formula & space group & functional & remark & result \\
\hline
K2TlVSe4 & I-42m, #121 & PET-OMat-S+D3(BJ) (machine-learned potential) & without LO-TO splitting & highest phonon wavenumber at q = 0 (without LO–TO splitting) 371 1/cm \\
Ru7Rh2 & P-31m, #162 & DFT (PBEsol) & - & lowest optical phonon frequency at Γ (imaginary shown as negative) 121.3 1/cm; phonon-limited basal-plane resistivity at 300 K 12.16 micro-ohm cm; c-axis ρe-ph at 300 K 14.70 micro-ohm cm; electron-phonon coupling strength λ 0.637; mean free path le of conduction electrons at 300 K 4.939 nm \\